PBEsol run on chromium tetraboride (CrB₄) [Immm, orthorhombic], uniaxial strain ε = -1.6% along [100] finished: D(E) averaged from about 0.2 eV below to about 0.2 eV above EF = 0.085 states/eV per atom, energy relative to the unstrained structure = 2.680 meV/atom, uniaxial tensile stress (negative in compression) = -7.619 GPa
r2SCAN run on MgAu₂Zn [P4/mmm, tetragonal] finished: D(E) averaged from about 0.2 eV below to about 0.2 eV above EF = 0.244 states/eV per atom, intraband plasma frequency ωp (isotropic average) = 8.845 eV, ab-plane unscreened plasma frequency = 8.743 eV, ħω_p,c = 9.044 eV, ρ0λ averaged over transport directions = 9.011 10⁻¹⁶ Ω m², bulk resistivity × MFP, basal plane = 9.196 10⁻¹⁶ Ω m²
r2SCAN+SOC run on Ca₂RhAgGa [Imm2, orthorhombic], fixed Ca₂RhCuGa cell finished: D(E) averaged from about 0.2 eV below to about 0.2 eV above EF = 0.431 states/eV per atom
HSE12 run on CrAu₂Pd [P4/mmm, tetragonal] finished: D(E) averaged from about 0.2 eV below to about 0.2 eV above EF = 0.274 states/eV per atom, spin polarisation near the Fermi level = 38.53 %, highest spin magnetic moment among all atomic sites = 4.167 μ_B
PBEsol run on BaO2 [Fm-3m] (remark: doubtful: a missing or small moment may come from starting with too little spin, or none) finished: D(E) averaged from about 0.2 eV below to about 0.2 eV above EF = 2.824 states/eV per atom, average Fermi velocity = 1.251 10⁵ m/s, total-energy difference E − E_I4/mmm = 884.9 meV/atom
SCAN run on Sc₂Co₂MnFeGe₄ [C222, orthorhombic] (remark: not the ground state) finished: D(E) averaged from about 0.2 eV below to about 0.2 eV above EF = 0.472 states/eV per atom, spin polarisation near the Fermi level = -0.75 %, highest spin magnetic moment among all atomic sites = 3.395 μ_B
LDA run on CoAl₄ [I4/mmm, tetragonal] finished: D(E) averaged from about 0.2 eV below to about 0.2 eV above EF = 0.423 states/eV per atom
PBEsol run on TaPt5 [C2/m], +3% biaxial strain in the (001) plane, other dimensions held finished: D(E) averaged from about 0.2 eV below to about 0.2 eV above EF = 0.725 states/eV per atom, energy relative to the unstrained structure = 49.30 meV/atom, mean in-plane normal stress in the tension-positive convention = 15.81 GPa
HSE06 run on Y₂ZnIn [P4/mmm, tetragonal], uniaxial strain ε = -2.4% along [001] finished: D(E) averaged from about 0.2 eV below to about 0.2 eV above EF = 0.504 states/eV per atom, average Fermi velocity = 4.690 10⁵ m/s, energy relative to the unstrained structure = 3.605 meV/atom, uniaxial tensile stress (negative in compression) = -1.872 GPa
PBEsol run on GePb8C [R3m] finished: D(E) averaged from about 0.2 eV below to about 0.2 eV above EF = 0.389 states/eV per atom
LDA run on TaWMo2As4 [Amm2] finished: D(E) averaged from about 0.2 eV below to about 0.2 eV above EF = 0.402 states/eV per atom
SCAN+rVV10 run on Y₂AlSi₂ [Immm, orthorhombic], +1% equibiaxial strain in (001), other strain components zero finished: D(E) averaged from about 0.2 eV below to about 0.2 eV above EF = 0.463 states/eV per atom